DFT results

BLYP run on MgZn4O5 (Immm, No. 71) (remark: doubtful: it includes the strain energy of another functional's geometry) finished: formation energy = -1.64 eV/atom
SG4 run on RhPd5(100) surface (Cmmm, No. 65), thickness t = 7.7 Å (remark: doubtful: it includes the strain energy of another functional's geometry) finished: surface energy = 2.06 J/m2
r2SCAN+D3(BJ)-ATM run on GaAlAsSb(010) surface (Pmm2, No. 25), thickness t = 10.5 Å finished: surface energy = 0.77 J/m2
HSE03 run on Sr3Ag8In3 (C2/m, No. 12) finished: density of states within about 0.4 eV of the Fermi level = 0.411 states/eV per atom
r2SCAN meta-GGA run on Tl2ReCl6 (Fm-3m) (remark: not the ground state) finished: magnetic moment = 0.33 μB/atom
r2SCAN+D3(BJ) run on NbMoSSe3 (Pmm2), neutral Se-on-S antisite, 24-atom cell, from the pure elements finished: formation energy = 0.47 eV
rev-vdW-DF2 run on CuPSe (Pnma, No. 62) finished: density of states within about 0.4 eV of the Fermi level = 0.201 states/eV per atom
r2SCAN meta-GGA run on SrAg4Ge2 (Cmmm, No. 65) finished: lattice constant a = 4.443 Å, lattice constant b = 14.42 Å, lattice constant c = 4.451 Å, density = 7.738 g/cm³, mean distance to the nearest neighbour = 2.703 Å, shortest distance between two atoms = 2.485 Å
DFT (PBEsol) run on MnPt7 (I4/mmm), neutral O interstitial, 32-atom cell, Mn-rich finished: formation energy = 1.07 eV
r2SCAN meta-GGA run on scheelite-type scandium vanadate(001) surface (I41/a, No. 88), thickness t = 10.5 Å finished: electron affinity = 5.33 eV
HSE12s run on Cs2RbI3(100) surface (Immm, No. 71), thickness t = 10.6 Å finished: theoretical smallest direct gap = 4.342 eV
r2SCAN meta-GGA run on LaAgAl4Ge2 (R-3m), neutral Ge-on-Al antisite (4-fold site), 32-atom cell finished: mean outward shift of the defect site's first shell of neighbours = 0.030 Å, largest shift of a host atom = 0.062 Å